First-principles data

A neutral H interstitial in Cs2ZnF5 (P4/mmm) (32-atom cell) was studied in r2SCAN (remark: doubtful: the average over energy may be far from the value at the Fermi level itself, and can even change the other way), where its average DOS within approximately ±0.4 eV of the Fermi level equals 0.468 states/eV per atom.

Pd-site Ag (AgPd) in CsCl-type PdSc (12.5% Ag-doped) was studied in r2SCAN (remark: doubtful), where its average DOS within approximately ±0.4 eV of the Fermi level equals 0.643 states/eV per atom.

The neutral Sb vacancy (VSb) (site 2 of 3) in triclinic Sn2Ba2Sb3 (P-1, #2) (cell size N_atoms = 28) was studied in PBEsol, where its average DOS within approximately ±0.4 eV of the Fermi level equals 0.359 states/eV per atom.

A neutral Sr-on-Ba antisite defect (SrBa) in cubic Sn3SrBa4O12 (Im-3m, #229) (cell size N_atoms = 40) was studied in HSE12s, where its average DOS within approximately ±0.4 eV of the Fermi level equals 0.708 states/eV per atom.

Y-site Re (ReY) in cubic YB6 (Pm-3m, #221) (substitution level 1/8) was studied in r2SCAN+SOC, where its average DOS within approximately ±0.4 eV of the Fermi level equals 0.121 states/eV per atom.

A neutral native Sb interstitial (Sb_i) in hexagonal ordered Sc5Sb1.5As1.5 (P-62m, #189) (cell size N_atoms = 32) was studied in HSE06, where its average DOS within approximately ±0.4 eV of the Fermi level equals 0.582 states/eV per atom.

Within HSE06, Pt-site Au (AuPt) (next to 5 Al and 7 Pt) in orthorhombic Al3Pt5 (Pbam, #55) (substitution level 1/20) is found to have an average DOS within approximately ±0.4 eV of the Fermi level of 0.252 states/eV per atom.

monoclinic Ga3IrSc3 (C2/m, #12) was studied in r2SCAN, where its average DOS within approximately ±0.4 eV of the Fermi level equals 0.613 states/eV per atom.

A neutral O interstitial defect (O_i) in tetragonal ZnMg5 (P4/mmm, #123) (cell size N_atoms = 54) was studied in HSE12s, where its average DOS within approximately ±0.4 eV of the Fermi level equals 0.344 states/eV per atom.

A neutral S vacancy (site 2 of 3) in MoVS3Se (Pmm2) (24-atom cell) was studied in rVV10, where its average DOS within approximately ±0.4 eV of the Fermi level equals 0.523 states/eV per atom.

Within HSE06, Sn-site Cd (CdSn) in tetragonal BiSn2Pd9 (P4/mmm, #123) (25% Cd-doped) (remark: doubtful: the average over energy may be far from the value at the Fermi level itself, and can even change the other way) is found to have an average DOS within approximately ±0.4 eV of the Fermi level of 0.213 states/eV per atom.

Within r2SCAN, cubic GaCoFeV (F-43m, #216) (remark: doubtful) is found to have an average DOS within approximately ±0.4 eV of the Fermi level of 0.685 states/eV per atom, a spin polarization around the Fermi energy of 34.10 % and a maximum site-projected spin moment of 1.153 μB.